We ran r²SCAN+rVV10 on a Fe$_{3}$Al$_{2}$Si$_{4}$(010) [Cmcm]/Ta$_{2}$Se$_{3}$(10$\bar{1}$) [P2$_{1}$/m] stack and found that its ideal work of separation (W$_{sep}$) is 1.27 J m-2, its minimum atom–atom distance between film and substrate is 2.42 angstrom and its work function difference (Fe$_{3}$Al$_{2}$Si$_{4}$ minus Ta$_{2}$Se$_{3}$) is -0.85 eV.
When PtSTe on PtTeSe is calculated with r²SCAN+rVV10, the E$_{b}$ is 15.22 meV/Å², the vdW gap width is 3.576 angstrom and the interface dipole energy is -0.321 eV.
We ran r²SCAN+rVV10 on a Ta$_{4}$AlC$_{3}$(0001) [P6$_{3}$/mmc]/BaPdS$_{2}$(110) [Cmcm] stack and found that its minimum atom–atom distance between film and substrate is 2.27 angstrom and its interface dipole potential is 1.08 eV.
When a ZrO$_{2}$(001) [P4$_{2}$/nmc]/ZnSe(100) [F$\bar{4}$3m] stack is calculated with r²SCAN+rVV10, the ideal work of separation (W$_{sep}$) is 0.43 J m-2, the minimum atom–atom distance between film and substrate is 2.04 angstrom and the interface dipole potential is -0.79 eV.
When a ZnTe(110) [F$\bar{4}$3m]/HfO$_{2}$(100) [P4$_{2}$/nmc] stack is calculated with r²SCAN+rVV10, the ideal work of separation (W$_{sep}$) is 0.62 J m-2, the minimum atom–atom distance between film and substrate is 1.96 angstrom and the interface dipole potential is 1.09 eV.
When R-3m CdCN2(01-12) on Pnma Ca2GeO4(100) is calculated with r²SCAN+rVV10 with HSE06 band edges, the valence band offset of CdCN$_{2}$ with respect to Ca$_{2}$GeO$_{4}$ is 1.87 eV and the conduction band offset of CdCN$_{2}$ with respect to Ca$_{2}$GeO$_{4}$ is 0.02 eV.
When a Nb$_{4}$N$_{5}$ contact to AlGaN$_{2}$(0001) is calculated with r2SCAN, the interface energy per unit area is 1.08 J m-2.
We ran r²SCAN+rVV10 on P4/nmm BaHCl(101) on Pnnm RuP2(101) and found that its ideal work of separation (W$_{sep}$) is 1.12 J m-2, its minimum atom–atom distance between film and substrate is 1.70 angstrom and its interface dipole potential is -0.65 eV.